Calculated properties

1. α-germanium(II) selenide, Ge-site Y: DD-RSH-CAM nearest-neighbor Y-Se distance (charge state +1) 2.85 Å, displacement of Y from the lattice site in charge state +1 0.58 Å
2. monoclinic diarsenic triselenide [P2₁/c, no. 14], As-site Y, site 4e (3 × Se, mean bond length 2.42 Å): HSE (remark: this charge state isn't settled) nearest-neighbor Y-Se distance (charge state +2) 2.78 Å, displacement of Y from the lattice site in charge state +2 1.24 Å, nearest-neighbor Y-Se distance (charge state 0) 2.78 Å, displacement of Y from the lattice site in charge state 0 0.72 Å, nearest-neighbor Y-Se distance (charge state -2) 2.79 Å, displacement of Y from the lattice site in charge state -2 0.72 Å
3. zinc-blende ZnSe [F-43m], Y on Zn's site: HSE nearest-neighbor Y-Se distance (charge state +1) 2.66 Å, displacement of Y from the lattice site in charge state +1 0.11 Å